DFT results

Q: What does PBEsol give for Hf4ZrC2N3(100) (C2/m) (4.7 Å slab)?
A: The work function is 4.00 eV.

Q: What does r2SCAN give for MgCd3Se2Te2 (Cmm2)?
A: The lattice constant a is 8.934 Å, the unit cell dimension b is 8.939 Å and the cell parameter along the c axis is 6.291 Å.

Task: estimate the r2SCAN result for the (110) surface of galena (PbS) (Fm-3m) (12.5 Å film).
Answer: ionization energy 4.69 eV
In experiments on PbS (Fm-3m), the ionisation energy is 5 eV (photoemission threshold).

Task: estimate the r2SCAN result for a (110)-oriented film of Mg3La4Sc (thickness ≈ 11 Å).
Answer: near-Fermi-level density of states (DOS, window half-width ≈ 0.2 eV) 1.155 states/eV per atom

Q: What does rVV10 give for a nanosheet of SnTeS4 (Pmn21) (2-layer)?
A: The directionally averaged hole effective mass (harmonic mean) is 0.636 m_e.

Task: estimate the r²SCANh result for Mn substituting for Li in LiNbO2 (P63/mmc) (12.5% Mn).
Answer: theoretical largest gap near EF 1.926 eV, theoretical energy gap between occupied and unoccupied states 0.000 eV, cell spin magnetic moment 4 μB and maximum local spin moment 4.313 μB

Task: estimate the PBEsol+DMFT result for the neutral C_i defect in epsilon carbide (Fe3C) (periodic cell with 24 atoms).
Answer: largest long-lived d-shell local moment in the paramagnetic state 1.333 μB and instantaneous d-shell moment (maximum over sites) 2.145 μB

Task: estimate the HSE06 result for Ga2Al2BAs5(11-20) (R3m) (7.8 Å slab).
Answer: ionization energy 5.55 eV

Task: estimate the r2SCAN result for a (010)-oriented film of caesium selenide (thickness ≈ 10 Å).
Answer: theoretical Eg 1.94 eV

Task: estimate the MACE-MPA-0 (machine-learned potential) result for the neutral Ag_Al defect (next to 2 Ag and 10 Al) in Ag5Al7 (P2/m) (supercell of 24 atoms, under aluminum-rich conditions).
Answer: defect formation enthalpy ΔHf 0.06 eV

Q: What does rev-vdW-DF2 give for a (0001) film of HfTa2Nb2 (about 10 Å thick (on the ordered crystal's own axes), with V for the outermost Ta)?
A: The work function is 4.32 eV.

Task: estimate the PBEsol result for Ti6WCo5 (Immm).
Answer: magnetic moment 0.18 μ_B/atom

Task: estimate the MACE-MPA-0+D3(BJ) (machine-learned potential) result for Ba2LaTaO6 (C2/m).
Answer: E_form -3.33 eV/atom

Q: What does r2SCAN give for the neutral La_i defect in MgLa2Ge2 (P4/mbm) (periodic cell with 30 atoms)?
A: The maximum host-atom displacement is 1.901 Å.

Q: What does r2SCAN give for the Ce_W defect in scheelite-type barium tungsten oxide (sublattice concentration 1/4)?
A: The cell spin magnetic moment is 2 μB and the maximum local spin moment is 0.435 μB.

Q: What does r2SCAN give for Ti2RhNiSb2 (R3m)?
A: The lattice constant a is 4.240 Å and the cell parameter along the c axis is 20.97 Å.